DFT results

Compound  Case  Method  Remark  Result
Bi-doped SnO$_{2}$ (P42/mnm, 6.25% of Sn sites substituted, 1.7×10²¹ cm⁻³)  periodic array of neutral dopants, at the undoped r2SCAN lattice, no spin-orbit coupling  TASK on r²SCAN geometries  not checked against measurements; its carriers are neither clearly free nor bound  calculated centre of gravity of the majority-spin impurity band in the band gap above the top of the valence band 1.64 eV; calculated lower edge of the majority-spin in-gap impurity band relative to the VBM 1.22 eV; calculated upper edge of the majority-spin impurity band in the gap, measured from the valence band maximum 1.76 eV; in-gap impurity band filling (majority spin) 98 %; Bi contribution to the majority-spin impurity band in the band gap 32 %; weight on the first coordination shell of Bi of the majority-spin impurity band (IB) within the bandgap 50 %
3C-SiC (space group F-43m) doped with 1.8×10²¹ cm⁻³ B occupying 3.7% of the C sites  periodic array of neutral dopants, at the undoped r2SCAN lattice, no spin-orbit coupling  HSE06 on r²SCAN geometries  not checked against measurements; its carriers are neither clearly free nor bound; the valence band edge is ill-defined  calculated centre of gravity of the majority-spin impurity band in the band gap above the top of the valence band 0.05 eV; calculated lower edge of the majority-spin in-gap impurity band relative to the VBM -0.41 eV; calculated upper edge of the majority-spin impurity band in the gap, measured from the valence band maximum 0.28 eV; in-gap impurity band filling (majority spin) 100 %; B contribution to the majority-spin impurity band in the band gap 17 %; weight on the first coordination shell of B of the majority-spin impurity band (IB) within the bandgap 17 %
3C polytype of SiC (F-43m) in which boron substitutes for 1.56% of the carbon atoms (7.6×10²⁰ dopants per cm³)  periodic array of neutral dopants, at the undoped r2SCAN lattice, no spin-orbit coupling  TASK on r²SCAN geometries  not checked against measurements; its carriers are neither clearly free nor bound; the valence band edge is ill-defined  calculated centre of gravity of the majority-spin impurity band in the band gap above the top of the valence band 0.10 eV; calculated lower edge of the majority-spin in-gap impurity band relative to the VBM 0.03 eV; calculated upper edge of the majority-spin impurity band in the gap, measured from the valence band maximum 0.19 eV; in-gap impurity band filling (majority spin) 98 %; B contribution to the majority-spin impurity band in the band gap 13 %; weight on the first coordination shell of B of the majority-spin impurity band (IB) within the bandgap 12 %
3C polytype of SiC (F-43m) in which indium substitutes for 1.56% of the silicon atoms (7.6×10²⁰ dopants per cm³)  periodic array of neutral dopants, at the undoped r2SCAN lattice, no spin-orbit coupling  LAK on r²SCAN geometries  not checked against measurements; its carriers are neither clearly free nor bound; the valence band edge is ill-defined  calculated centre of gravity of the majority-spin impurity band in the band gap above the top of the valence band 0.07 eV; calculated lower edge of the majority-spin in-gap impurity band relative to the VBM 0.00 eV; calculated upper edge of the majority-spin impurity band in the gap, measured from the valence band maximum 0.14 eV; in-gap impurity band filling (majority spin) 98 %; In contribution to the majority-spin impurity band in the band gap 10 %; weight on the first coordination shell of In of the majority-spin impurity band (IB) within the bandgap 25 %